At the PBE level, a neutral S-on-Pt antisite in a sheet of PtS2 (36-atom cell) shows a calculated max. energy gap near E_F of 0.890 eV and a calculated E_LUMO − E_HOMO of 0.890 eV.
At the PBEsol level, a Ge dopant on a Bi site in rhombohedral BiAlO3 (on 1 of 8 sublattice sites) shows a calculated max. energy gap near E_F of 1.859 eV and a calculated E_LUMO − E_HOMO of 0.482 eV.
At the r2SCAN+D3(BJ)-ATM level, a neutral S vacancy (site 3 of 3) in ordered InSe0.625S0.375 (space group Pm, monoclinic) (32-atom host supercell) shows a calculated max. energy gap near E_F of 0.613 eV and a calculated E_LUMO − E_HOMO of 0.613 eV.
At the AM05 level, an Au dopant on a Mg site (site 3 of 3) in Mg2ZnO3 (space group P-6m2, hexagonal) (on 1 of 16 sublattice sites) shows a calculated max. energy gap near E_F of 0.834 eV and a calculated E_LUMO − E_HOMO of 0.293 eV.
At the HSE06@PBE level, a freestanding sheet of SnPbSSe shows a calculated max. energy gap near E_F of 1.670 eV and a calculated E_LUMO − E_HOMO of 1.670 eV.
According to PBE0@PBE, ordered In0.5Ga0.5AlO3 (space group Cm, monoclinic) has a calculated max. energy gap near E_F of 4.623 eV and a calculated E_LUMO − E_HOMO of 4.623 eV.
Experimentally, undoped Hf3N4 (cubic (c-Hf3N4), I-43d) has a band gap of 1.8 eV. At the PBE level, a C dopant on a N site in cubic trihafnium tetranitride (space group I-43d, cubic) (on 1 of 16 sublattice sites) shows a calculated max. energy gap near E_F of 0.837 eV and a calculated E_LUMO − E_HOMO of 0.000 eV.
At the PBE0 level, Hf substituting for Y (7-fold site) in LaY2LuO6 (space group Pm) (1 in 6) shows a calculated max. energy gap near E_F of 4.180 eV, a calculated E_LUMO − E_HOMO of 1.645 eV, a net spin magnetic moment per cell of 1 μ_B and a highest spin moment of any atom of 0.064 μ_B.
At the HSE06@PBE level, ZrSnGeSi3N8 (space group R3m, rhombohedral) shows a calculated max. energy gap near E_F of 2.193 eV and a calculated E_LUMO − E_HOMO of 2.193 eV.
At the PBE+D4 level, a neutral Al vacancy (site 1 of 3) in GaAlN2 (space group P3m1) (48-atom cell) (remark: doubtful: the moment doesn't fit the electron count, so bands are partly filled on this k-mesh) shows a calculated max. energy gap near E_F of 1.405 eV and a calculated E_LUMO − E_HOMO of 0.000 eV.
At the GLLB-SC level, SnSi4C5 (space group P3m1) shows a calculated max. energy gap near E_F of 1.842 eV and a calculated E_LUMO − E_HOMO of 1.842 eV.
Experiment gives undoped SiC (2H, P63mc) a band gap of 3.2 eV. According to WC, an In dopant on a Si site in 2H-carborundum (space group P6_3mc, hexagonal) (on 1 of 18 sublattice sites) has a calculated max. energy gap near E_F of 2.053 eV and a calculated E_LUMO − E_HOMO of 0.000 eV.
At the HSE06 level, an As dopant on a Se site in ordered CdS0.5Se0.5 (space group P3m1, trigonal) (on 1 of 9 sublattice sites) shows a calculated max. energy gap near E_F of 0.907 eV and a highest spin moment of any atom of 0.248 μ_B.
At the LDA level, a neutral Cd vacancy in ordered Cd0.5Mg0.5O (space group P3m1, trigonal) (36-atom host supercell) shows a calculated max. energy gap near E_F of 0.877 eV and a calculated E_LUMO − E_HOMO of 0.000 eV.
As measured, Li2CdGeSe4 (orthorhombic) has a band gap of 2.5 eV. According to WC, Li2CdGeSe4 (space group I-42m, tetragonal) has a calculated max. energy gap near E_F of 1.368 eV and a calculated E_LUMO − E_HOMO of 1.368 eV.
According to PBE0@PBE, beta-Ge3N4 (space group P63/m) has a calculated max. energy gap near E_F of 4.174 eV and a calculated E_LUMO − E_HOMO of 4.174 eV.